First-principles data

Cs2SnCl2I2 (I4/mmm), neutral Sn-on-I antisite, 35-atom cell, from the pure elements / WC (remark: doubtful: it includes the strain energy of another functional's geometry) / E_f 4.4 eV
tetragonal Si₆VW₂ (No. 139), (110)-oriented surface, 6.7 Å thick layer / HSE / density of states N(E) averaged over approximately EF ± 0.2 eV 0.495 states/eV per atom
monoclinic Cd₃CuTi₈ (No. 12) / optB88-vdW / density of states N(E) averaged over approximately EF ± 0.4 eV 0.877 states/eV per atom
rhombohedral Pd₃Te₂ (No. 155) / HSE (remark: doubtful: it includes the strain energy of another functional's geometry) / formation energy -0.5 eV per atom
tetragonal HfRh₄SiZn₂ (No. 123), Ge_Si, 1/4 substitution / r2SCAN+D3(BJ) / density of states N(E) averaged over approximately EF ± 0.4 eV 0.231 states/eV per atom
SrAu2Ag2 (I4/mmm), Pb substituting for Ag, 1 in 10 / r²SCAN / a-axis lattice constant 4.205 Å / c-axis lattice parameter 13.05 Å / avg. dopant–NN distance (8 neighbors) 2.980 Å / ΔV_atom/V_atom 1.867 %
tetragonal Mo₄Zr (No. 87), (100)-oriented surface, 14.3 Å thick layer / SG4 (remark: doubtful: it includes the strain energy of another functional's geometry) / specific surface energy 2.9 J/m^2
orthorhombic Cd₂HgTe₃ (No. 31), (010)-oriented surface, 13.8 Å thick layer / GGA-PBEsol / E_vac − E_VBM 5.2 eV